First-principles data

Compound & Space group & Case & Method & Average nearest-neighbour interatomic distance [Å] & Slab thickness between the outermost nuclei [Å] & Separation of the closest pair of atoms [Å] \\
\hline
Mg4AgGa5 & P4/mmm, No. 123 & (101) surface, slab thickness = 6.0 Å & r2SCAN & 2.708 & 5.475 & 2.607 \\